Lu–Hf pair (neutral atoms, isolated), lowest state found, E(AB) − E(A) − E(B) by scalar-relativistic PBE0 (remark: not checked against measurements) -> interaction energy at a separation of 0.9 Å 427.9 eV, interaction energy at a separation of 1 Å 254.0 eV